| Formula | Case | Theory | Remark | Molecular adsorption energy (negative if bound) [eV] |
|---|---|---|---|---|
| clean Ru(0001) surface | RuO4 adsorbed on a full inhibitor layer of isopropanol (bound by iPrOH → C3H7O* + ½ H2; 3.8 per nm²), less one molecule per cell,, 1.57 nm² of surface per supercell | r²SCAN+rVV10 | not checked against measurements | -4.66 |
| OH-terminated amorphous SiO₂ (4.1 OH nm⁻²) | tetrakis(dimethylamido)hafnium adsorbed on a full inhibitor layer of methanesulfonic acid (bound by MeSO3H + OH* → CH3SO3* + H2O; 3.4 per nm²), 1.45 nm² of surface per supercell | ωB97M-V//r²SCAN+rVV10 | not checked against measurements; one patch of a glass that a learned potential made; the adsorbed precursor has a lower state, perhaps behind a barrier; the slab has a lower form | -1.00 |
| bare W(110) | methoxo(methyl)bis(methylcyclopentadienyl)hafnium adsorbed on a full inhibitor layer of (dimethylamino)trimethylsilane (bound by SiMe3(NMe2) → SiC5H14N* + ½ H2; 2.0 per nm²), less one molecule per cell,, 1.48 nm² cell | optB88-vdW//r²SCAN+rVV10 | not checked against measurements | -1.62 |
| amorphous Si₃N₄ film surface with NH₂ and NH site densities of 4.3 and 4.3 nm⁻², respectively | tetrakis(dimethylamido)hafnium adsorbed on a full inhibitor layer of pivalic acid (bound by tBuCOOH + NH2* → C5H9O2* + NH3; 3.4 per nm²), 1.16 nm² of surface per supercell | optB88-vdW//r²SCAN+rVV10 | not checked against measurements; one patch of a glass that a learned potential made; the slab has a lower form | -0.89 |